1. BIT (Bi4Ti3O12) (Aea2): G0W0@r2SCAN (with r2SCAN's spin-orbit coupling added) calculated minimum direct band gap (G0W0+SOC) 4.03 eV, calculated difference between the direct and fundamental band gaps (G0W0+SOC) 0.15 eV
2. Pt2CsSe3 (R-3m): r2SCAN, of the electrons alone, at long wavelengths refractive index anisotropy (Δn) 1.142, refractive index n 2.900
3. lithium fluoroborate (LiBF4) (Cc): r2SCAN+rVV10 (remark: without LO-TO splitting) highest phonon wavenumber at q = 0 (without LO–TO splitting) 1148 cm⁻¹
4. GaLa3N (Imma): DFT-r2SCAN calculated density 6.40 g/cm³, cohesive energy 4.84 eV per atom, DOS(E_F) 0.49 per eV per atom
5. FeNi4Li3O8 (I4/mmm): r2SCAN+U mean atomic volume 8.6 Å^3/atom
6. OsTc2Ta2Zr (Cmmm): DFT-PBEsol resistivity of a square wire of width 8 nm at 300 K, including spin-orbit coupling 18.1 μΩ cm
7. 3R-MoSe2 (R3m): r2SCAN+rVV10 static relative permittivity 13.3 [experiment: MoSe2 (P63/mmc): static permittivity 20 (in the basal plane)]
8. β-tellurium(VI) oxide: DFT-r2SCAN calculated density 6.32 g/cm³, E_hull (compound itself excluded from the hull) -52 meV/atom, cohesive energy 3.63 eV per atom [experiment: density 5.1 g/cm³]